Computed values

revTPSS predicts that a two-dimensional crystal of triclinic ReSTe (space group P1̄, #2) (N = 2 layers) has an ionization energy of 5.02 eV.
r2SCAN meta-GGA predicts that the (100) orthorhombic Mg₂ZnS₂Se surface (space group Cmc2₁, #36) (d_slab = 11.9 Å) has an ionization energy of 6.21 eV.
optB88-vdW predicts that a two-dimensional crystal of triclinic PtTeSe₄ (space group P1̄, #2) (1 layer thick) has an ionization energy of 5.38 eV.
r2SCAN meta-GGA gives the (11-20) surface of CaLaPTe (space group R3m) (15.1 Å film) an ionization energy of 4.04 eV.
PBEsol+D3(BJ) gives the (001) tetragonal InAs surface (space group P4₂/mnm, #136) (d_slab = 8.6 Å) an ionization energy of 5.01 eV. In the lab, InAs (F-43m) shows an ionisation energy of 5.3 eV (photoemission threshold).
HSE06 hybrid DFT gives the (110) orthorhombic BaScAuS₃ surface (space group Cmcm, #63) (d_slab = 7.6 Å) an ionization energy of 5.58 eV.
HISS+SOC gives the (001) monoclinic BiGaO₃ surface (space group P2₁/c, #14) (d_slab = 11.3 Å) an ionization energy of 6.91 eV.
HSEsol gives the (101) surface of BaSr2Sc2O6 (space group I4/mmm) (12.0 Å film) an ionization energy of 5.28 eV.
HISS gives the (100) orthorhombic InTaO₄ surface (space group Cmmm, #65) (d_slab = 13.5 Å) an ionization energy of 8.62 eV.
sX-LDA predicts that a two-dimensional crystal of MnPt₂Se₆ (remark: doubtful) has an ionization energy of 5.62 eV.
HSE06 hybrid DFT predicts that the (001) cubic MnO₂ surface (space group Fd3̄m, #227) (d_slab = 6.0 Å) (remark: not the ground state) has an ionization energy of 7.35 eV.
DFT (PBEsol) gives the (010) monoclinic Bi₂InO₄F surface (space group C2/m, #12) (d_slab = 6.8 Å) an ionization energy of 6.00 eV.
DFT (PBEsol) gives the (100) surface of MgHgZnS3 (space group Imm2) (7.9 Å film) an ionization energy of 5.84 eV.
DFT-LDA gives the (112̄0) trigonal CsSrSbBr₆ surface (space group P312, #149) (d_slab = 3.8 Å) (remark: doubtful: the cells may differ in a second way, such as a distortion that only some of them made, so their differences needn't come from the stated change) an ionization energy of 6.30 eV.
HSE06 hybrid DFT predicts that the (001) monoclinic K₂VBr₆ surface (space group C2/m, #12) (d_slab = 11.8 Å) has an ionization energy of 6.90 eV.
DFT (PBEsol) predicts that the (010) orthorhombic Ga₃NP₂ surface (space group Imm2, #44) (d_slab = 16.4 Å) has an ionization energy of 5.23 eV.
r2SCAN+D3(BJ)-ATM predicts that the (001) tetragonal Sc₂MoO₆ surface (space group P4₂/mnm, #136) (d_slab = 13.9 Å) has an ionization energy of 4.59 eV.
WC gives a sheet of VPt3S2Se6 an ionization energy of 5.00 eV.
r2SCAN meta-GGA gives the (100) monoclinic Ca₃HfZr₂N₆ surface (space group C2/m, #12) (d_slab = 14.1 Å) an ionization energy of 3.38 eV.
DFT (PBEsol) predicts that a film, in (010) orientation, of BiSb₃Te₆ (thickness t ≈ 8 Å (ordered-cell indices)) has an ionization energy of 4.86 eV.
BEEF-vdW gives a film, in (0001) orientation, of Mg₃Bi₂ (with a thickness of about 14 Å) an ionization energy of 5.18 eV.
HSE06 hybrid DFT predicts that the (010) triclinic CuNbO₃ surface (space group P1̄, #2) (d_slab = 4.5 Å) has an ionization energy of 6.38 eV.
r2SCAN meta-GGA predicts that the (100) surface of MgCuZn2Se4 (space group I-42m) (11.2 Å film) has an ionization energy of 5.27 eV.
DFT (PBEsol) gives the (010) monoclinic CaYAgS₃ surface (space group P2₁/m, #11) (d_slab = 7.8 Å) an ionization energy of 5.21 eV.